Within PBEsol, CoFe2O4 (Fd-3m) (-3% biaxial strain in the (001) plane) is found to have an electronic DOS in a window of about ±0.4 eV centered on the Fermi energy of 0.807 states/eV per atom, a degree of spin polarisation around EF of -89.04 %, a largest single-site spin moment (m_max) of 2.133 Bohr magnetons, a ΔE vs. the undeformed cell of 12.74 meV per atom and a mean biaxial stress (tension positive) of -7.418 GPa.

Within PBEsol, Hf1 Nb3 O8 (Cmmm) is found to have an electronic DOS in a window of about ±0.4 eV centered on the Fermi energy of 0.546 states/eV per atom.

WSiC2 (P3m1) was studied in r²SCAN, where its electronic DOS in a window of about ±0.4 eV centered on the Fermi energy equals 0.311 states/eV per atom.

Within AM05, Hf5 O2 P5 (C2/m) is found to have an electronic DOS in a window of about ±0.4 eV centered on the Fermi energy of 0.227 states/eV per atom.

Within PBE, HfWO4 (Pc) (+1.6% biaxial strain in the (010) plane, other dimensions held) is found to have an electronic DOS in a window of about ±0.4 eV centered on the Fermi energy of 0.391 states/eV per atom, a ΔE vs. the undeformed cell of 8.509 meV per atom and a mean biaxial stress (tension positive) of 7.780 GPa.

Ba2 La1 O9 Ru3 (P-3m1) was studied in SCAN (remark: doubtful: the run may have ended in a false, metastable or unconverged electronic or spin state), where its electronic DOS in a window of about ±0.4 eV centered on the Fermi energy equals 0.732 states/eV per atom and its largest single-site spin moment (m_max) equals 0.000 Bohr magnetons.

Within r²SCAN, Hf2 N4 Nb1 Ta1 (P-6m2) (40% unlike-species pairs, P-6m2 ordering) is found to have an electronic DOS in a window of about ±0.4 eV centered on the Fermi energy of 0.343 states/eV per atom and an E_rel (reference: P3m1 ordering, 20% unlike pairs) of 8.514 meV per atom.

S3 Se5 Sn2 W2 (P3m1) (under an applied pressure of 6 GPa) was studied in PBE+D3(BJ), where its electronic DOS in a window of about ±0.4 eV centered on the Fermi energy equals 0.292 states/eV per atom.

Within PBEsol, Fe2CoPd (P4mm) (on the lattice of Fe2CoNi) is found to have an electronic DOS in a window of about ±0.4 eV centered on the Fermi energy of 1.069 states/eV per atom, a degree of spin polarisation around EF of -56.76 % and a largest single-site spin moment (m_max) of 2.866 Bohr magnetons.

Within r²SCAN, B3 C1 Os2 (Pmn21) (under an applied pressure of 8 GPa) is found to have an electronic DOS in a window of about ±0.4 eV centered on the Fermi energy of 0.334 states/eV per atom.

C5 Ge3 Si8 (Cm) ([001] axis strained uniaxially by +2.4%) was studied in PW91, where its electronic DOS in a window of about ±0.4 eV centered on the Fermi energy equals 0.129 states/eV per atom.

TaW2HfS8 (P-6m2) was studied in LDA, where its electronic DOS in a window of about ±0.4 eV centered on the Fermi energy equals 0.272 states/eV per atom.

C4 Mo3 Ta3 (P3m1) (biaxial ε∥ = -0.8%, (0001) plane) was studied in LDA, where its electronic DOS in a window of about ±0.4 eV centered on the Fermi energy equals 0.479 states/eV per atom.

Co4 Fe3 Ni5 (Pmm2) (+5.4% shear deformation between [001] and [010]) was studied in r²SCAN, where its electronic DOS in a window of about ±0.4 eV centered on the Fermi energy equals 0.667 states/eV per atom, its degree of spin polarisation around EF equals -57.71 % and its largest single-site spin moment (m_max) equals 3.022 Bohr magnetons.

Co1 Ni6 Pt1 Si4 (Pm) was studied in PBE, where its electronic DOS in a window of about ±0.4 eV centered on the Fermi energy equals 0.440 states/eV per atom.

C6 Ge1 Si6 Sn1 (R3m) ([11-20] axis strained uniaxially by -1%) was studied in GFN1-xTB (tight binding), where its electronic DOS in a window of about ±0.4 eV centered on the Fermi energy equals 0.091 states/eV per atom.

Within MS2, B2 Nb1 Sc1 (Pmc21) is found to have an electronic DOS in a window of about ±0.4 eV centered on the Fermi energy of 0.485 states/eV per atom.

Within r²SCAN, HfIr3Rh3As4 (Amm2) (+1% biaxial strain in the (100) plane) is found to have an electronic DOS in a window of about ±0.4 eV centered on the Fermi energy of 0.480 states/eV per atom.

Within LDA, C5 Hf8 (R-3m) (biaxial ε∥ = +2%, (0001) plane) is found to have an electronic DOS in a window of about ±0.4 eV centered on the Fermi energy of 0.420 states/eV per atom.

Fe1 Ga2 Te4 (P-42m) was studied in LDA, where its electronic DOS in a window of about ±0.4 eV centered on the Fermi energy equals 0.473 states/eV per atom and its largest single-site spin moment (m_max) equals 2.936 Bohr magnetons.

Sn2S2SeTe (P3m1) (P3m1 order with 40% unlike pairs) was studied in r2SCAN+rVV10, where its electronic DOS in a window of about ±0.4 eV centered on the Fermi energy equals 0.211 states/eV per atom.

Within r²SCAN, V1 Zr1 (Pm-3m) ([001] axis strained uniaxially by +2.4%) is found to have an electronic DOS in a window of about ±0.4 eV centered on the Fermi energy of 0.576 states/eV per atom and a largest single-site spin moment (m_max) of 2.534 Bohr magnetons.

Within r²SCAN, Lu2 Zn17 (R-3m) (biaxial ε∥ = +1.6%, (0001) plane) is found to have an electronic DOS in a window of about ±0.4 eV centered on the Fermi energy of 0.216 states/eV per atom, a ΔE vs. the undeformed cell of 4.899 meV per atom and a mean biaxial stress (tension positive) of 3.179 GPa.

Nb1 S1 Se1 (P3m1) (biaxial ε∥ = +2.4%, (0001) plane) was studied in PBE+D3(BJ) (remark: doubtful), where its electronic DOS in a window of about ±0.4 eV centered on the Fermi energy equals 0.725 states/eV per atom.

Ag9 Au1 In2 (Cmmm) was studied in optB88-vdW, where its electronic DOS in a window of about ±0.4 eV centered on the Fermi energy equals 0.294 states/eV per atom.

Within WC, Cs1 Fe1 Se2 (Immm) (ferromagnetically ordered) is found to have an electronic DOS in a window of about ±0.4 eV centered on the Fermi energy of 0.577 states/eV per atom, a degree of spin polarisation around EF of 42.99 % and a largest single-site spin moment (m_max) of 2.341 Bohr magnetons.

Within RPBE, Cr3 Mo1 O8 (Pm) is found to have an electronic DOS in a window of about ±0.4 eV centered on the Fermi energy of 0.350 states/eV per atom, a degree of spin polarisation around EF of 67.97 % and a largest single-site spin moment (m_max) of 2.507 Bohr magnetons.

Within PW91+U, ZnCdNi4O8 (F-43m) (spins ferromagnetic) is found to have an electronic DOS in a window of about ±0.4 eV centered on the Fermi energy of 0.457 states/eV per atom, a degree of spin polarisation around EF of 99.58 % and a largest single-site spin moment (m_max) of 1.408 Bohr magnetons.

Ba2 Mn2 O1 Sb2 (P63/mmc) (with the lattice vectors of Ba2Mn2Bi2O) was studied in PBE, where its electronic DOS in a window of about ±0.4 eV centered on the Fermi energy equals 0.369 states/eV per atom, its degree of spin polarisation around EF equals -23.18 % and its largest single-site spin moment (m_max) equals 4.115 Bohr magnetons.

Within GFN1-xTB (tight binding), Mo3 Re1 Se8 (Imm2) (remark: doubtful: it relaxed to a cell whose proportions differ from the given one's by over 8%) is found to have an electronic DOS in a window of about ±0.4 eV centered on the Fermi energy of 0.276 states/eV per atom.

Mo1 Se8 V3 (C2/m) (biaxial ε∥ = -1.6%, (001) plane) was studied in LDA, where its electronic DOS in a window of about ±0.4 eV centered on the Fermi energy equals 0.725 states/eV per atom, its degree of spin polarisation around EF equals 3.08 % and its largest single-site spin moment (m_max) equals 0.811 Bohr magnetons.

O8 Pb1 Ru3 (C2/m) ([001] axis strained uniaxially by -3%) was studied in r²SCAN, where its electronic DOS in a window of about ±0.4 eV centered on the Fermi energy equals 0.543 states/eV per atom.